Simulation summary

- hexagonal VRu3 (P63/mmc, #194): r²SCAN+SOC density of states within about 0.2 eV of the Fermi energy 1.323 states/eV per atom
- trigonal KNaTeBr6 (P312, #149), under uniaxial strain of -0.5% in the [11-20] direction: r²SCAN (remark: without LO-TO splitting) highest Γ-point phonon frequency 196 cm-1
- tetragonal Ru2IrSi3 (P4/mmm, #123): PET-OMat-S (machine-learned potential) frequency of the lowest Γ-point optical mode (negative values denote imaginary frequencies) 77.05 cm-1
- tetragonal ZnAl2Se4 (P-42m, #111): r²SCAN frequency of the lowest Γ-point optical mode (negative values denote imaginary frequencies) 87.39 cm-1, isotropic average of the lattice thermal conductivity tensor at 300 K 11.72 W m⁻¹ K⁻¹, κL perpendicular to c at 300 K 12.89 W m⁻¹ K⁻¹, lattice contribution to the c-axis thermal conductivity at 300 K 9.395 W m⁻¹ K⁻¹, lattice thermal conductivity (κxx + κyy + κzz)/3 at 300 K with one isotope per element 12.36 W m⁻¹ K⁻¹
- TaRhP (P-62m): r²SCAN density of states within about 0.2 eV of the Fermi energy 0.497 states/eV per atom
- tetragonal BeMgZn2Te4 (P-42m, #111): GGA-PBEsol bulk modulus B0 48 GPa
- wurtzite MgSe (P63mc), +1.5% biaxial strain in the (11-20) plane: PBEsol+SOC calculated VBM–CBM gap 2.3 eV; vs experimental value: unstrained MgSe (zinc blende, F-43m): band gap 4.05 eV (300 K)
- hexagonal Ti4AuSiC2 (P-6m2, #187): GGA-PBEsol frequency of the lowest Γ-point optical mode (negative values denote imaginary frequencies) 67.21 cm-1, basal-plane resistivity due to electron-phonon scattering at 300 K 33.86 micro-ohm cm, e-ph resistivity at 300 K (I ∥ c) 68.81 micro-ohm cm, λep 0.470, electron mean free path at 300 K 5.201 nm
- rhombohedral Y2CBr2 (R-3m, #166): vdW-DF3-opt1 (remark: doubtful: it includes the strain energy of another functional's geometry) formation energy per atom -1.6 eV/atom
- antifluorite Mg2C, (110) biaxial strain, ε∥ = +2.25%, ε⊥ = 0: DFT-LDA (remark: without LO-TO splitting) highest Γ-point phonon frequency 407 cm-1
- cubic Cd3GeN (Pm-3m, #221): DFT-LDA average volume per atom 18 Å³/atom
- tetragonal Sr2CaSbBrCl2 (P4/mmm, #123): PET-OMAD-S (machine-learned potential) formation energy per atom -1.9 eV/atom